Calculated properties

| compound | space group | case | theory | minimum optical phonon frequency ω_min at the Γ point (imaginary modes negative) [cm^-1] |
|---|---|---|---|---|
| monoclinic Sb₄SSe₅ | C2/m, #12 | - | PET-OMAD-S (machine-learned potential) | -63.66 |
| tetragonal Rb₂GeBr₂I₂ | I4/mmm, #139 | - | PET-OMat-S (machine-learned potential) | -80.21 |
| rhombohedral Mg₃Hg₂Se₅ | R3m, #160 | - | SevenNet-l3i5 (machine-learned potential) | 21.34 |
| tetragonal Ta₂WGe₂ | P4/mbm, #127 | - | GGA-PBEsol | 67.09 |
| L10 FeNi | P4/mmm, #123 | - | r²SCAN | 210.2 |
| trigonal CdHgSTe | P3m1, #156 | +1.5% equibiaxial strain in (11-20) | r²SCAN | 26.81 |
| trigonal Ga₂PAs | P3m1, #156 | at the lattice parameters of In₂PAs | r²SCAN | 52.15 |
| tetragonal FeIrPt₆ | I4/mmm, #139 | - | GGA-PBEsol | 85.79 |